Sr2Pd6BiP in Pmmn was studied in DFT-r2SCAN, where its cell volume per atom equals 21 Å^3/atom. RaB2O4 in Pbcn was studied in DFT-r2SCAN, where its cell volume per atom equals 15 Å^3/atom. Within DFT-r2SCAN, CaLaAu in P-62m is found to have a cell volume per atom of 29 Å^3/atom. BaBe2MnF8 in C2/m was studied in r²SCAN+U, where its cell volume per atom equals 14 Å^3/atom. Sc6Os7Al16 in Fm-3m was studied in DFT-r2SCAN, where its cell volume per atom equals 16 Å^3/atom. TbTaO4 in P2/c was studied in DFT-r2SCAN, where its cell volume per atom equals 12 Å^3/atom. Within r²SCAN+rVV10, MgBr2·4H2O in P21/c is found to have a cell volume per atom of 12 Å^3/atom. Within r²SCAN+rVV10, Ba2YGaS5 in Cmc21 is found to have a cell volume per atom of 26 Å^3/atom. LiCuCdF6 in P-31c was studied in DFT-r2SCAN, where its cell volume per atom equals 12 Å^3/atom. FeAl2Se4 in I-4 was studied in DFT-r2SCAN, where its cell volume per atom equals 24 Å^3/atom. Within r²SCAN+U, Ba3CeNi2O8 in P-3m1 is found to have a cell volume per atom of 17 Å^3/atom. TaPd2Cu in I4/mmm was studied in DFT-r2SCAN, where its cell volume per atom equals 15 Å^3/atom.